PBEsol0 gives tetragonal SbAsO4 (space group #88) a highest zone-centre vibration of the computed cell of 829.9 cm⁻¹.
rSCAN predicts that MgRhPdZn (space group F-43m) has a density of states within about 0.2 eV of the Fermi level of 0.288 states/eV per atom and a mean Fermi velocity of 6.970 10⁵ m/s.
N12 predicts that cubic NbPt3 (space group #221) has a density of states within about 0.2 eV of the Fermi level of 1.403 states/eV per atom and a mean Fermi velocity of 2.439 10⁵ m/s.
LDA gives tetragonal TiVGe (space group #129) a density of states within about 0.2 eV of the Fermi level of 0.562 states/eV per atom.
r²SCAN predicts that trigonal Be2CdZn3Te6 (space group #156) has a volume of 27.6 Å³/atom.
GGA-PBEsol gives orthorhombic BaSbP (space group #65) (at 4.5 GPa) a calculated band gap of 0.00 eV.
HSE06+D3 predicts that orthorhombic IBr (space group #63) has a volume of 42.1 Å³/atom.
HISS predicts that tetragonal ordered Hf0.8Zr0.2 (space group #87) has a volume of 23.2 Å³/atom.
GGA-PBEsol predicts that hexagonal TiTe (space group #187) has a density of states within about 0.2 eV of the Fermi level of 0.305 states/eV per atom, a mean Fermi velocity of 1.931 10⁵ m/s, a shear modulus (Hill average) of 67.27 GPa, a Young's modulus (Hill average) of 165.1 GPa, an elastic constant C11 of 148.2 GPa and an elastic constant C12 of 54.51 GPa.
r2SCAN+D3(BJ) gives trigonal Hf4S2Se5Te (space group #156) a lattice constant a of 3.743 Å, a lattice constant c of 24.86 Å, a density of 7.160 g/cm³ and a mean distance to the nearest neighbour of 2.643 Å.
GGA-PBEsol predicts that orthorhombic ScAuO3 (space group #65) has a bulk modulus of 156 GPa.
PET-OMAD-S (machine-learned potential) predicts that orthorhombic CsZn2GaSe4 (space group #23) (remark: without LO-TO splitting) has a highest zone-center phonon frequency of 335 cm-1.
r2SCAN+D3(BJ) gives monoclinic PdTa2S4Se2 (space group #12) a calculated band gap of 0.00 eV.
MACE-MPA-0+D3(BJ) (machine-learned potential) predicts that rhombohedral MgZnPt2O6 (space group #146) has a volume of 10.7 Å³/atom.
r2SCAN+SOC gives rhombohedral ReB3 (space group #166) a volume of 9.1 Å³/atom.
DD-r2SCANH gives tetragonal BaLuO2Cl (space group #99) (with the lattice vectors of BaLaO2Cl) a calculated band gap of 5.93 eV.